First-principles data

Mn4Fe7RhSi4 (P-43m) was studied in PBEsol+DMFT, where its largest lasting moment of a d shell in the paramagnet equals 2.837 μB and its largest instantaneous moment of a d shell equals 3.143 μB. InAsS2 (C2/m) was studied in GGA-PBEsol, where its hole mass (harmonic mean over directions) equals 0.551 m_e.